At the rev-vdW-DF2 level, Ru(CH2CHCHCH2)(CO)2* on Ru(0001) shows a Bader charge on the adsorbate (net) of -0.61 e, an adsorption-induced work function change at a coverage of one adsorbate per 1.02 nm² of -0.43 eV and a harmonic ν_max of the adsorbate of 3112 1/cm. According to rev-vdW-DF2, SiHF2* on Mo(321) has a Bader charge on the adsorbate (net) of -0.75 e, an adsorption-induced work function change at a coverage of one adsorbate per 1.11 nm² of 0.29 eV and a harmonic ν_max of the adsorbate of 1459 1/cm.